First-principles data

evGW@r2SCAN predicts that TiLi2F6 (P42/mnm) (at p = 6 GPa) (remark: doubtful: differences from other cells or methods may come from unequal k-meshes, smearings or other settings) has a computed energy band gap of 11.16 eV. DFT-PBEsol predicts that TiYBr6 (Fm-3m) has a computed energy band gap of 0.00 eV.